At the r²SCAN level, CoGdC₂ (No. 38) shows an ε2^inter(0.5 eV) of 9.1, an ε2^inter(0.75 eV) of 15, an ε2^inter(1 eV) of 16, an ε2^inter(1.25 eV) of 17, an ε2^inter(1.5 eV) of 17 and an ε2^inter(2 eV) of 12.